DFT results

crystal & symmetry & case & method & computed E$_g$ [eV] \\
\hline
Cd$_2$ZnTe$_3$ (cadmium zinc telluride) & P3m1, No. 156 & - & GW (G0W0 from PBE) & 1.15 \\
InSc$_3$O$_6$ (indium scandium oxide) & Cm, No. 8 & ε$_{biax}$ = +1.2% in the (010) plane & PW91 & 3.35 \\
LuMg$_8$Rb$_2$Sb$_8$Y & C2/m, No. 12 & +2% equibiaxial strain in (001), other strain components zero & r2SCAN0 & 1.79 \\
PbS$_6$SnSrTi & F-43m, No. 216 & - & r2SCAN meta-GGA & 0.00 \\
GaScO$_3$ (gallium scandium oxide) & P3m1, No. 156 & - & HSE06 hybrid DFT & 3.32 \\
trigonal InGaAl4N6 & P3m1 & - & GLLB-SC & 2.67 \\
Cd$_2$CsKN$_4$Y$_2$ & I-42m, No. 121 & ε$_{biax}$ = -0.8% in the (001) plane & WC & 0.32 \\
CHfNZr & R3m, No. 160 & at the lattice parameters of TiHfCN & DFT (PBE) & 0.00 \\
Ba$_3$SrZr$_2$O$_8$ (barium strontium zirconium oxide) & Amm2, No. 38 & - & HSE06@PBE & 5.06 \\
SSe$_3$W$_2$ & P3m1, No. 156 & +0.75% [1-100] uniaxial strain & HSE06 hybrid DFT & 1.38 \\
OSSn & P4/nmm, No. 129 & - & PBE+D3(BJ) & 0.00 \\
FePdGeSi & P21 & - & DFT (PBE) & 0.00 \\
INaO$_4$ & I4$_1$/a, No. 88 & +1.2% [110] uniaxial strain & HSE06@PBE & 3.97 \\
Ce$_3$ZrO$_8$ (cerium zirconium oxide) & C2/m, No. 12 & - & DFT-LDA & 1.94 \\
SnPbO$_2$ (tin lead oxide) & Cm, No. 8 & - & HSE06 hybrid DFT & 2.12 \\
LiNaNbO$_6$Ta & R3, No. 146 & ε$_{biax}$ = -1% in the (10-10) plane & PBE0@PBE & 5.76 \\